Calculated properties

When gaseous YOCl⁻ (doublet, anion of: chlorooxoyttrium) is calculated with ωB97X-D3(BJ), the zero-point vibrational energy (ZPVE) is 0.077 eV. When an O atom (bonded to 3 In and 1 Zn; to 3 In without the defect; 2.88 Å from the defect) at interstitial H (charge -1; as H on metal; nearest metals Zn at 1.7 Å, In at 1.9 Å, In at 2.6 Å, Zn at 2.7 Å and In at 3.0 Å) in non-crystalline In–Ga–Zn oxide with [In]:[Ga]:[Zn] = 2:1:1 is calculated with DFT (r2SCAN) (remark: not checked against measurements; a learned potential made the glass; usually not the lowest form at this charge; without the cell's charged background, about 0.2 eV higher per unit of positive charge; with the core hole its sign may differ), the initial-state contribution to the O 1s binding energy shift from the average over O atoms in the defect-free film is -0.33 eV and the change in the atom's initial-state O 1s binding energy on introducing the defect is 0.01 eV. When an O atom (neighbours Zn at 1.95 Å (which has 4 O), Ga at 1.98 Å (5 O), Zn at 2.08 Å (4 O), In at 2.48 Å (6 O)) in non-crystalline In–Ga–Zn oxide with [In]:[Ga]:[Zn] = 1:1:2 (defect-free, quenched sample 6) is calculated with r2SCAN ΔSCF (remark: not checked against measurements; a learned potential made the glass), the O 1s core-level binding energy shift relative to the O average in the defect-free film is -0.34 eV. When an O atom (bonded to 4 Zn; 3.13 Å from the defect) at an O vacancy (charge 0; the missing O was bonded to 1 In, 1 Ga and 1 Zn; nearest metals Ga at 1.7 Å, Zn at 1.8 Å, In at 2.4 Å, Zn at 3.2 Å and In at 3.4 Å) in InGaZnO4 with an amorphous structure is calculated with HSE06 on r2SCAN geometries (remark: such values missed their lab check; a learned potential made the glass), the ¹⁷O quadrupolar coupling constant C_Q is -1.83 MHz.